Benchmark for Bi3InSn2Se8 (C2/m)

Density: lab: 6.954 g/cm³ (monoclinic, calculated from X-ray cell) | calculated: r²SCAN+rVV10 6.76 g/cm³